First-principles data

Task: estimate the PET-MAD-S 1.6+D3(BJ) (machine-learned potential) result for a two-dimensional structure of SnSi3S4Se4 (remark: doubtful: the cell and its end members may not have kept one structure).
Answer: enthalpy of mixing from the two-dimensional end members SiSSe and SnSSe of the same structure type 48.42 meV atom⁻¹